First-principles data

TM gives a sheet of MnPtSe4 (space group C2/m) (1 layer) (remark: not the ground state) an electron affinity χ of 4.94 eV.

LDA predicts that the (001) surface of SrGeSe3 (space group C2/m) (9.4 Å film) has an electron affinity χ of 3.44 eV.

HSE06 predicts that the SrYAuSe₃(010) surface (space group P2₁/m) (6.1 Å slab) has an electron affinity χ of 3.08 eV.

r2SCAN gives the point defect Se_{Br} (next to 2 Lu) in a sheet of LuScS₂Br₂ (1 of 12 replaced) an electron affinity χ of 6.09 eV.

HSE06 predicts that the In₃AlN₂As₂(010) surface (space group Cm) (9.1 Å slab) has an electron affinity χ of 4.49 eV.

LDA predicts that a slab model of the (100) surface of CuAsSe₂ (about 8 Å thick, orientation given in the ordered crystal's axes, with antimony in place of the outermost arsenic) has an electron affinity χ of 4.55 eV.

PBEsol predicts that the CsInVCl₆(112̄0) surface (space group P312) (13.0 Å slab) (remark: not the ground state) has an electron affinity χ of 4.11 eV.

PBEsol gives the LiSnBr₃(112̄0) surface (space group R3c) (7.2 Å slab) an electron affinity χ of 3.22 eV.

mTASK predicts that the (100) surface of Al2BP3 (space group Imm2) (5.4 Å film) has an electron affinity χ of 4.66 eV.

r2SCAN gives the Cd₂Hg₂ZnS₅(010) surface (space group Cm) (8.1 Å slab) an electron affinity χ of 4.42 eV.

r2SCAN predicts that the Sr₆SeTe₅(010) surface (space group C2/m) (13.9 Å slab) has an electron affinity χ of 2.50 eV.

HISS gives the (100) surface of Ag2InGaTe4 (space group I-42m) (15.7 Å film) an electron affinity χ of 3.84 eV.

r²SCAN+D3(BJ)-ATM predicts that the (100) surface of Cd2OSe (space group Cmc21) (5.6 Å film) has an electron affinity χ of 4.35 eV.

PBEsol predicts that S substituting for O (site 2 of 2) in a sheet of ScOI (1 in 8) (remark: doubtful) has an electron affinity χ of 3.91 eV.

HISS gives the Ga₄AlAsSb₄(010) surface (space group Cm) (4.3 Å slab) an electron affinity χ of 3.64 eV.

r²SCAN+D3(BJ) gives a nanosheet of WMoS₂Se₂ (space group Pmc2₁) (1L nanosheet) an electron affinity χ of 3.96 eV.

GAM predicts that a nanosheet of Hf₃Pt₂Se₁₀ (space group C2/m) (1L nanosheet) has an electron affinity χ of 4.41 eV.

vdW-DF-cx predicts that the (010) surface of SrHN (space group Pnma) (9.7 Å film) has an electron affinity χ of 1.98 eV.

EV93 predicts that the RbLi₂BiCl₆(112̄0) surface (space group R3̄) (6.6 Å slab) (remark: doubtful: the cells may differ in a second way, such as a distortion that only some of them made, so their differences needn't come from the stated change) has an electron affinity χ of 2.97 eV.

HSE06 predicts that the KSr₂RuO₅(010) surface (space group Immm) (12.2 Å slab) (remark: not the ground state; doubtful) has an electron affinity χ of 4.53 eV.

r²SCAN+SOC predicts that the Y₂Cu₂GeSn(112̄0) surface (space group P3m1) (4.4 Å slab) has an electron affinity χ of 3.37 eV.

PBEsol gives the NaPSe₃(010) surface (space group C2/m) (7.7 Å slab) an electron affinity χ of 3.35 eV.

r²SCAN+rVV10 predicts that the ordered Hg₀.₂Zn₀.₈Te(100) surface (space group Imm2) (8.7 Å slab) has an electron affinity χ of 3.50 eV.

WC predicts that the Ba₂MgF₆(100) surface (space group I4/mmm) (4.0 Å slab) has an electron affinity χ of 0.57 eV.